[PBEsol+DMFT] Zr2Mo2CN [P2/m]: calculated energy gap = 0.00 eV
[DFT-PBEsol] orthorhombic Ba₂GeSe₄ [Ama2], -0.8% biaxial strain parallel to (001): ε(0) = 12.0
[DFT-HSE06] KZn2GaSe4 [I-4]: unit cell dimension a = 6.019 Å, lattice constant c = 11.95 Å, density = 4.262 g/cm^3, average nearest-neighbor distance = 2.537 Å, mean interatomic distance between zinc and its 4 nearest neighbouring atoms = 2.522 Å
[MACE-MPA-0 (machine-learned potential)] KNaTl2Br4 [P2/m] (remark: without LO-TO splitting): ω_max(Γ) = 129 cm⁻¹
[EAM (force field)] CoNi3Ag2 [P2/m], on the lattice of CoNi3Cu2 (remark: without LO-TO splitting): ω_max(Γ) = 353 cm⁻¹
[PET-OMat-S (machine-learned potential)] rhombohedral Al₂GaBAs₄ [R3m]: ΔH_f = -0.17 eV per atom
[DFT-r2SCAN] monoclinic SnLi₂GeSe₃S [Cm], (100) biaxial strain, ε_∥ = +1.6%, ε_⊥ = 0: lowest Γ-point phonon frequency excluding acoustic modes (imaginary reported as negative) = 39.60 cm⁻¹, average ε_∞ = 7.142, n_∞ (orientational average) = 2.672
[DFT-r2SCAN] orthorhombic Al₉Mo₂Ti [Fmmm]: cell volume per atom = 15.0 Å³ per atom
[PBEsol+DMFT] rhombohedral PtNiCl₆ [R3̄]: maximum PM-phase persistent d-shell moment = 1.839 Bohr magnetons, maximum instantaneous local moment of a d shell = 1.891 Bohr magnetons
[DFT-HSE06] trigonal IrCuK₂H₆ [P3̄m1], -0.5% biaxial strain parallel to (0001): cell volume per atom = 14.1 Å³ per atom
[DFT-PBEsol] monoclinic Al₂Ag₂STe₃ [C2], external pressure of 1.5 GPa: lowest Γ-point phonon frequency excluding acoustic modes (imaginary reported as negative) = 22.89 cm⁻¹
[AM05] tetragonal NbCo₂Si₂ [I4/mmm]: lowest Γ-point phonon frequency excluding acoustic modes (imaginary reported as negative) = 157.0 cm⁻¹
[optB86b-vdW] monoclinic Bi₂Pd₈PtNi [C2/m]: ΔH_f = -0.13 eV per atom
[DFT-HSE06] MAX-phase GaTi₂N, using the Ti₂AlN cell parameters: density of states N(E) averaged over approximately E_F ± 0.2 eV = 0.303 states/eV per atom
[DFT-r2SCAN] monoclinic Rb₂I₂BrCl [Cm]: calculated energy gap = 2.26 eV
[PET-OMat-S (machine-learned potential)] cubic ZrCa₆S₈ [Fm3̄m]: lowest Γ-point phonon frequency excluding acoustic modes (imaginary reported as negative) = 102.5 cm⁻¹